Calculated properties

clean W(110), reaction HfCp(NMe2)3 → C11H22HfN3* + H* (by C-H scission; HfCp(NMe2)3 = (cyclopentadienyl)tris(dimethylamido)hafnium) at a full inhibitor layer of (dimethylamino)dimethyl(octyl)silane (bound by SiMe2(nOct)(NMe2) → SiC11H26N* + CH3*; 1.3 per nm²), in-plane cell area 1.48 nm²; optB88-vdW//r2SCAN+rVV10 (remark: not checked against measurements; an unconfirmed saddle); ETS relative to the separated reactants: 0.02 eV; activation energy from the adsorbed state: 1.23 eV; transition-state energy difference between the inhibited and uninhibited surfaces (inhibited − uninhibited, each at its best site): 2.54 eV